First-principles data

Q: What does an optimally tuned hybrid (PBE-based, with a spin-orbit correction) give for PbB4O7 [Pmn21]?
A: The calculated band gap indirectness (E_dir − Eg) from the optimally tuned hybrid is 0.61 eV.

Q: What does DFT (r2SCAN) give for RbCuNi2S4 [Cmmm]?
A: The net magnetic moment μ is 0.0 μ_B/atom.

Q: What does DFT (PBE) give for SrO4 [I4/mmm]?
A: The ρ is 3.18 g/cm3, the signed distance to the hull of all other phases (positive above) is 25 meV atom⁻¹, the atomization energy per atom is 3.92 eV atom⁻¹ and the density of states at the Fermi energy is 0.37 per eV per atom.

Q: What does r2SCAN+rVV10 give for SrSn2Cl6 [Amm2]?
A: The ρ is 3.85 g/cm3 and the atomization energy per atom is 3.64 eV atom⁻¹.

Task: estimate the r2SCAN+rVV10 result for AcNaCs2I6 [R-3].
Answer: ρ 4.40 g/cm3, signed distance to the hull of all other phases (positive above) 51 meV atom⁻¹ and atomization energy per atom 3.25 eV atom⁻¹

Task: estimate the DFT (r2SCAN) result for InNi4Mn [F-43m].
Answer: highest magnetic moment on any atom 3.98 Bohr magnetons, saturation magnetisation μ_0M_s 0.87 T, absolute DOS spin polarization at EF 28 % and E(lowest non-FM order) − E(FM) 183.6 meV per magnetic atom

Q: What does DFT (r2SCAN) give for FeSr2SbO6 [C2/m]?
A: The ΔEf is -2.4 eV atom⁻¹.

Task: estimate the DFT (PBE) result for CoVB8 [P21212].
Answer: ρ 4.36 g/cm3, signed distance to the hull of all other phases (positive above) 109 meV atom⁻¹, atomization energy per atom 6.24 eV atom⁻¹ and density of states at the Fermi energy 0.25 per eV per atom

Task: estimate the DFT (r2SCAN) result for CsCuO2 [Cmcm].
Answer: modulus of elasticity in shear 13 GPa and Young's modulus E 35 GPa

Task: estimate the DFT (r2SCAN) result for Mn2LaSrO6 [R32].
Answer: net magnetic moment μ 0.7 μ_B/atom

Task: estimate the DFT (r2SCAN) result for SnBeGeO4 [Cm].
Answer: calculated direct gap Eg^dir 3.81 eV

Task: estimate the hybrid DFT (HSE06) result for TiAgF6 [P21/c].
Answer: Eg (HSE06) 1.46 eV

Task: estimate the r2SCAN+D4 result for HS3Cl3F2 [P1] (spin polarisation off).
Answer: ρ 1.99 g/cm3

Task: estimate the hybrid DFT (HSE06) result for Ir2YK3O9 [P-3m1].
Answer: net magnetic moment μ 0.0 μ_B/atom

Task: estimate the DFT (r2SCAN) result for hexagonal FeMnP [P-62m].
Answer: ρ 6.83 g/cm3, signed distance to the hull of all other phases (positive above) -75 meV atom⁻¹, atomization energy per atom 4.30 eV atom⁻¹ and density of states at the Fermi energy 0.26 per eV per atom

Q: What does DFT (PBE) give for Dy2PdHg [Fm-3m]?
A: The ρ is 11.11 g/cm3, the signed distance to the hull of all other phases (positive above) is 50 meV atom⁻¹ and the density of states at the Fermi energy is 0.58 per eV per atom.